DFT results

With DFT (r2SCAN), we obtain for a neutral Co-on-Pt antisite defect in hexagonal Co$_4$PtNi [P6/mmm] (36-site supercell) an average outward displacement of the defect's nearest neighbors of -0.037 Å and a maximum host-atom displacement Δr$_{max}$ of 0.047 Å. Calculations on a neutral Zr-on-Pb antisite defect in rhombohedral PbAl$_2$ZrO$_6$ [R3] (70-site supercell) with DFT (r2SCAN) yield an average outward displacement of the defect's nearest neighbors of -0.086 Å and a maximum host-atom displacement Δr$_{max}$ of 0.235 Å. With DFT (r2SCAN), we obtain for a neutral Pt vacancy (12-fold site) in Ba2CaPt7B2 [C2/m] (36-atom cell) an average outward displacement of the defect's nearest neighbors of 0.007 Å and a maximum host-atom displacement Δr$_{max}$ of 0.057 Å. Calculations on a neutral vacant Mg site (site 1 of 2) in rhombohedral Mg$_3$Ga [R-3m] (32-site supercell) with DFT (r2SCAN) yield an average outward displacement of the defect's nearest neighbors of -0.070 Å and a maximum host-atom displacement Δr$_{max}$ of 0.383 Å.